Calculated properties

Formula & Case & Theory & Remark & Result \\
\hline
reaction Co(iPr-dad)2* → Co(iPr-dad)* + iPr-dad* on Si-terminated CoSi2(111) precovered with 6.1 H per nm² & 1.49 nm² cell, iPr-dad: 1,4-diisopropyl-1,4-diazabutadiene & rev-vdW-DF2 & this method missed its lab check on clean surfaces' barriers; a structure isn't fully relaxed & activation barrier from the adsorbed reactant 1.17 eV; energy of the transition state less that on the clean surface, both relative to the gas 0.72 eV \\
reaction Hf(N(CH3)2)(NH2)(Cp)* → Hf(HN(CH3)2)Cp(NH)* on Hf/N-terminated HfN(100) & - & optB88-vdW//rev-vdW-DF2 & the same calculation in rev-vdW-DF2 missed its lab check & activation barrier from the adsorbed reactant 2.13 eV \\